Computed values

Ru(0001) fully covered with fcc-site H, surface Ru atom (bonded to 2 H and 9 Ru, and to N of the adsorbate; 0.1 Å above the adsorbate-free surface's top heavy atom; one of 3 alike) beside reacted atomic N (turned into NH (with H from the slab, on Ru)), surface coverage 0.99 nm⁻² / r2SCAN+rVV10 (remark: other products may be lower) / interatomic distance between bonded Ru and H atoms: 1.85 angstrom / smallest bond length d(Ru–Ru): 2.61 angstrom / length of the longest ruthenium–ruthenium bond: 2.75 angstrom / Ru–N(ads) bond length: 2.00 angstrom